formula  space group  case  method  remark  result
TiB2  P6/mmm  Li incorporated on the Ti sublattice  PBEsol on r²SCAN geometries  not checked against measurements; may not be converged with the cell's size  Li impurity formation energy, referenced to bulk Li and bulk Ti 3.38 eV
Ta4N5  I4/m  Os interstitial defect  r2SCAN  not checked against measurements  dissolution energy of Os, referenced to bulk Os 4.84 eV